Simulation summary

crystal; space group; system; measured; method; remark; formation energy from the elements [eV atom⁻¹]
TaMoCN; R-3m; -; -; SevenNet-0 (machine-learned potential); -; -0.5
VMo₃B₄; P1̄, #2; -; -; r2SCAN meta-GGA; -; -0.6
V₃Al; P4/mmm, #123; -; -; PET-OMAD-S (machine-learned potential); -; -0.1
MnAl₆Ge₂; P6̄2m, #189; -; -; OFR2; -; 0.0
Nb₅CrC₃N₃; P3m1, #156; -; -; HSE06 hybrid DFT; doubtful: it includes the strain energy of another functional's geometry; -0.6
Mg₃ZnN₂O; P4/mmm, #123; -; -; HSE06 hybrid DFT; -; -1.1
TaWRh₄Ni₂; C2, #5; -; -; HSE06 hybrid DFT; doubtful: it includes the strain energy of another functional's geometry; -0.4
magnesium iron hexahydride; Fm3̄m, #225; -; formation enthalpy -232.2 kJ/mol, or -0.2674 eV/atom; RPA@r2SCAN; -; -0.3
Au₅Sn; C2/m, #12; -; Au5Sn (ζ′, hcp, R32): formation enthalpy -34.8 kJ/mol; MACE-MPA-0 (machine-learned potential); -; 0.0
Pt₅Zn₃; Pbam, #55; -; -; HSE06 hybrid DFT; -; -0.6
Al2InGaSe2S2; Cm; Cm order with 67% unlike pairs; -; rev-vdW-DF2; doubtful: it relaxed to a cell whose proportions differ from the given one's by over 8%; -0.7
Co2SeS; P-3m1; -; -; r2SCAN meta-GGA; -; -0.2
MnCo₃Te₂Se₂; Cmm2, #35; -; -; vdW-DF-cx; doubtful: it includes the strain energy of another functional's geometry; -0.1
TiVAl; I4mm, #107; -; -; DFT (PBEsol); -; -0.2
WCr₂PtP; P4/mmm, #123; -; -; TM; -; 0.6
PbHgSSe; P2/m; -; -; HSE06 hybrid DFT; doubtful: it includes the strain energy of another functional's geometry; -0.3